Ti4HfSc in #174 was studied in PET-OMAD-S (machine-learned potential) (remark: doubtful: the cell and its end members may not have kept one structure), where its energy of mixing from ScTi5 and ScHf5 in the P-62m structure equals 20.29 meV/atom.